Calculated properties

| formula | space group | system | theory | remark | result |
|---|---|---|---|---|---|
| ScSbSeTe2 | C2/m, monoclinic | sheet, 2 layers | HSE06+D3 | - | computed Eg^dir 1.665 eV; directionally averaged hole effective mass (harmonic mean) 2.622 m0 |
| Al2Ga4P5As | P3m1, trigonal | neutral point defect V_{Ga} (site 2 of 4), 36-atom cell | DFT (r2SCAN) | - | mean outward NN displacement Δr around the defect -0.082 Å; maximum host-atom displacement 0.127 Å |
| TiWC2 | P31m, trigonal | point defect Ta_{Ti} (3-fold site), 1 in 9 | r2SCAN+rVV10 | - | substitutional energy 0.05 eV |
| GeSSe | Pccm, orthorhombic | - | MN15-L | - | electron effective mass 0.54 m0 |
| LiCl2 | P-1, triclinic | (100) surface plane, 7.0 Å film | DFT (PBEsol) | - | average nearest-neighbour interatomic distance 2.262 Å; z_max − z_min of the slab's atomic positions 7.021 Å; shortest interatomic contact 2.097 Å |
| K2LiAlH6 | Fm-3m | - | hybrid DFT (HSE06) | - | bulk modulus B0 32 GPa |
| stannite ZnCu2GeSe4 | - | point defect Sn_{Se}, 1 in 16 | DFT-LDA | doubtful: it includes the strain energy of another functional's geometry | substitutional energy 1.87 eV |
| ZrCo2Si2 | I4/mmm, tetragonal | point defect W_{Zr}, 1 in 5 | DFT (r2SCAN) | - | N(E) within ~0.4 eV of EF 0.502 states/eV per atom |
| MoLuRa2O6 | I4/mmm, tetragonal | - | MS2 | - | N(E) within ~0.4 eV of EF 0.408 states/eV per atom |
| ScYCS | R3m, rhombohedral | - | DFT (r2SCAN) | - | formation energy per atom -1.57 eV/atom |
| ordered InP0.625As0.375 | Cm, monoclinic | point defect Pb_{In} (site 5 of 6), 1 in 16 | PET-OMat-S (machine-learned potential) | - | substitutional energy 1.00 eV |
| La2MgN2 | I4/mmm, tetragonal | (100) surface plane, 9.3 Å film | HISS+SOC | doubtful: it includes the strain energy of another functional's geometry | specific surface energy 1.21 J/m² |
| AlGaIn4N6 | P3, trigonal | neutral point defect O_{i}, 36-atom cell | DD-PBE0 | - | computed max. energy gap near EF 1.586 eV; computed energy gap between occupied and unoccupied states 1.586 eV |
| Tm | Fm-3m, cubic | (001) surface plane, 7.5 Å film | CHGNet 0.3.0 (machine-learned potential) | - | specific surface energy 0.77 J/m² |
| CuAu3 | Pm-3m, cubic | - | HISS | - | N(E) within ~0.4 eV of EF 0.203 states/eV per atom |
| YI3 | R-3, rhombohedral | sheet, 2 layers | MACE-MPA-0+D3(BJ) (machine-learned potential) | - | energy of cleavage 0.20 J/m² |
| Y2Ir3AuSi4 | C222 | - | DFT (PBEsol) | - | cell length a 5.826 Å; cell parameter along the b axis 5.839 Å; lattice parameter c 9.879 Å |
| SnAgY | P6_3mc, hexagonal | (10-10) surface plane, 8.1 Å film | hybrid DFT (HSE06) | - | N(E) within ~0.2 eV of EF 0.281 states/eV per atom |
| Ca3NSb | P6_3/mmc, hexagonal | point defect Sn_{Sb}, 1 in 6 | hybrid DFT (HSE06) | doubtful | M_tot per cell 0.250 μ_B; highest spin magnetic moment among all atomic sites 0.038 μ_B |
| YPd4Sb2 | P42/mnm | - | rMS-RPBEl | - | N(E) within ~0.4 eV of EF 0.482 states/eV per atom |
| Zn3Cd4Te7 | Imm2, orthorhombic | neutral point defect V_{Cd} (site 3 of 4), 28-atom cell | DFT (r2SCAN) | - | mean outward NN displacement Δr around the defect -0.256 Å; maximum host-atom displacement 0.262 Å |
| Bi3Mg4Rb | P4/mmm, tetragonal | neutral point defect V_{Mg}, 32-atom cell | DFT (r2SCAN) | - | mean outward NN displacement Δr around the defect -0.032 Å; maximum host-atom displacement 0.083 Å |
| Pt6Ba2BSb | R-3m, rhombohedral | neutral point defect V_{Pt}, 30-atom cell, from the pure elements | r2SCAN+SOC | doubtful: it includes the strain energy of another functional's geometry | E_f 0.60 eV |
| Zr4P3S | R-3m, rhombohedral | point defect Nb_{Zr} (next to 6 P), 1 in 16 | optPBE-vdW | doubtful: the cells may differ in a second way, such as a distortion that only some of them made, so their differences needn't come from the stated change | N(E) within ~0.4 eV of EF 0.461 states/eV per atom |
| SnMnTl2Te4 | I-42m, tetragonal | (100) surface plane, 8.4 Å film | hybrid DFT (HSE06) | not the ground state | valence band maximum below the vacuum level 5.80 eV |
| Nb3Se2 | I4/mmm, tetragonal | sheet, 2 layers | HSE06+D3(BJ) | - | N(E) within ~0.2 eV of EF 0.294 states/eV per atom |
| Nb2SrBa3O9 | P-3m1, trigonal | point defect Sn_{Nb}, 1 in 4 | hybrid DFT (HSE06) | - | computed max. energy gap near EF 3.425 eV; computed energy gap between occupied and unoccupied states 0.000 eV; M_tot per cell 1 μ_B; highest spin magnetic moment among all atomic sites 0.310 μ_B |
| rock salt ErS | - | (001) surface plane, 10.9 Å film | DFT (PBEsol) | not the ground state | magnetic moment 1.15 μB per atom |
| RhAg2Cl6 | R-3, rhombohedral | neutral point defect O_{i}, 36-atom cell, from the pure elements | DFT (r2SCAN) | doubtful: it includes the strain energy of another functional's geometry | E_f 2.58 eV |
| Al3Ni | Pnma, orthorhombic | point defect Hg_{Al} (3-fold site), 1 in 24 | mBEEF | doubtful: it includes the strain energy of another functional's geometry | substitutional energy 1.10 eV |
| Cu3NiRuCo2 | Amm2, orthorhombic | - | SevenNet-0 (machine-learned potential) | - | polycrystalline transverse sound velocity 2.089 km/s; elastic Debye temperature θD 308.2 K |
| La2CaSi2 | P4/mbm, tetragonal | - | DFT-LDA | - | N(E) within ~0.4 eV of EF 0.581 states/eV per atom |